formula & space group & case & functional & result & measured \\
\hline
Cs₂Zn₃ZrF₁₂ & R3̄m & (0001) biaxial strain, ε = +3.6% & DFT-r2SCAN & volume 17.7 Å³ per atom & - \\
Li₂LuBiS₄ & C2/m & - & LAK & volume 21.2 Å³ per atom & - \\
Ba2TiPbO6 & Amm2 & -1.5% biaxial strain in the (001) plane & SevenNet-0 (machine-learned potential) & volume 15.0 Å³ per atom & - \\
V4Ni4SnSi3 & P-43m & -2.4% uniaxial strain along [111], other dimensions held & DFT-PBE & mean distance to the nearest neighbour 2.341 Å; shortest distance from V to its first shell of neighbours 2.248 Å; longest distance from V to its first shell of neighbours 2.465 Å & - \\
GeHf₂O₆ & C2 & - & MACE-MPA-0 (machine-learned potential) & volume 20.5 Å³ per atom & - \\
alpha-Si3N4 & P31c & -1.2% biaxial strain in the (0001) plane & DFT-PBE & lattice constant a 7.716 Å; lattice constant c 5.699 Å; density 3.171 g/cm³; mean distance to the nearest neighbour 1.731 Å; shortest distance from Si to its first shell of neighbours 1.727 Å; longest distance from Si to its first shell of neighbours 1.755 Å & unstrained Si3N4 (α, P31c): a = 7.753, c = 5.618 Å (X-ray diffraction), density 3.2 g/cm³ (300 K) \\
ordered Cd₀.₅Zn₀.₅Se & Pmn2₁ & - & DFT-PBE & density 5.238 g/cm³; mean distance to the nearest neighbour 2.533 Å; lattice constant a 4.201 Å; lattice constant b 7.369 Å; lattice constant c 6.877 Å; mean distance from the Se site to its 4 nearest neighbours 2.590 Å & - \\
FeCo₃Ni & R3m & - & DFT-PBEsol & calculated band gap 0.00 eV & - \\
ordered Mg₀.₅Zn₀.₅S₀.₅Se₀.₂₅Te₀.₂₅ & P1 & - & HSE06@PBE & calculated smallest direct gap 2.257 eV & - \\
HfSiC₂ & P6₃mc & - & DFT (LDA) & electron effective mass 0.47 electron masses & - \\
Ta₂CrC₃ & P3̄m1 & - & PET-OMat-S (machine-learned potential) & lowest optical phonon at the zone centre (negative if imaginary) 87.66 cm⁻¹ & - \\
ordered Sn₀.₂₅Ge₀.₂₅Si₀.₅O₂ & Imm2 & (010) in-plane biaxial strain of +2%, no out-of-plane cell relaxation & DFT (LDA) & electron effective mass 0.28 electron masses & - \\